At the DFT (LDA) level, HfLi8O6 [R-3, no. 148] shows a theoretical bandgap of 5.35 eV.
At the revPBE+D3(BJ) level, Cl6CsGe2Rb [Pm, no. 6] (+1.6% uniaxial strain along [100]) (remark: doubtful) shows a reciprocal of the direction-averaged inverse hole effective mass of 2.432 m₀.
According to BLYP, Ba2F12GeSn [C2/m, no. 12] has an effective mass of electrons of 0.80 m₀.
At the HSE06@PBE level, an isolated sheet of HfSe4Zr shows an ionization potential (IP) of 6.03 eV.